DFT results

With HSE06 ΔSCF on r2SCAN+rVV10 geometries, we obtain for a C atom (bonded to O and 2 C; one of 2 alike) of intact adsorbed hexafluoroacetylacetone (enol) on surface-fluorinated (-111)-oriented monoclinic HfO2 (fluorine areal density 18.3 nm⁻²) (coverage 0.76 per nm²) (remark: not checked against measurements; the surface is metastable, as it has a lower form; a bond of the surface opens) a core-level C 1s binding-energy shift (relative to C bonded to O and 2 C in gaseous Hhfac, a mean over 2 such atoms) of 0.04 eV.
Calculations on a C atom (in C8H23OSb2Si2; bonded to 3 H and C) of the adsorbed product of the step O-Sb(OEt)2* + Sb(SiMe3)3 → O-Sb(OEt)(Sb(SiMe3)2)* + SiMe3(OEt) (earlier: Sb(OEt)3 binds at O-H and loses OEt as EtOH) on α-cristobalite SiO2(101) with 4.9 single silanols per nm² (coverage 0.61 per nm²) with PBEsol ΔSCF on r2SCAN+rVV10 geometries (remark: not checked against measurements; the product may have lower forms; less sure, as electrons probably drifted into a level that the hole pulls down) yield a core-level C 1s binding-energy shift (relative to C bonded to 3 H and C in gaseous Sb(OEt)3) of -0.18 eV.
Calculations on a C atom (bonded to 2 H, O and C; one of 4 alike) of intact adsorbed Si(OEt)4 on a-Al2O3 (7.2 OH/nm²) (coverage 0.45 per nm²) with HSE06 ΔSCF on r2SCAN+rVV10 geometries (remark: not checked against measurements; one small patch, and a learned potential made the glass; the surface is metastable, as it has a lower form) yield a core-level C 1s binding-energy shift (relative to C bonded to 2 H, O and C in gaseous Si(OEt)4) of 0.12 eV.